DFT results

B3LYP-D4/C-PCM predicts that the fifth transition state in the aqueous cleavage of the Ti-O bond of Ti(OH)3-OSi(OH)3 (a cluster model of a silicate of Ti) by H2O2 (keeping its O-O bond) (3 further explicit waters, etchant at 1 mol/L, a path on which the metal first binds the new group; at this point: Ti-O breaks) has a Ti-O distance (bond to the leaving group) of 2.593 Å and a magnitude of the imaginary frequency of 52 cm-1.
B3LYP-D4/C-PCM gives the reaction intermediate for cleavage of the Ti–O bond in Ti(OH)3-OTi(OH)3 (TiO2 cluster model) by HF in aqueous solution (6 further explicit waters, etchant at 1 mol/L, a path on which the metal first binds the new group; at this point: with the bond whole and a new group other than water on the metal) a Ti-O distance (bond to the leaving group) of 1.828 Å, a Ti-F distance (new bond) of 1.874 Å and an angle between the new bond and the bond to the leaving group of 163 degrees.